r²SCAN run on ZnBe2Te3 (33-1) surface (No. 9) finished: surface energy = 0.39 J/m2
r2SCAN+rVV10 run on Zn5In18AlO5N19 (011) surface (No. 6) finished: surface energy = 1.57 J/m2